When Ca5Ir3O3S9 (space group P-62m) is calculated with GGA-PBEsol (remark: doubtful: the cell and its end members may not have kept one structure), the mixing energy relative to Ca5Ir3O12 and Ca5Ir3S12 in the P-62m structure is 189.9 meV atom⁻¹.
We ran optB88-vdW on Ca5Ir3O6S6 (space group P-62m) (remark: doubtful: it includes the strain energy of another functional's geometry) and found that its mixing energy relative to Ca5Ir3O12 and Ca5Ir3S12 in the P-62m structure is 288.1 meV atom⁻¹.